Computed values

Compound, Space group, Theory, Calculated band gap [eV]
monoclinic Mo2NbZrN4, P2/m, DFT (LDA), 0.00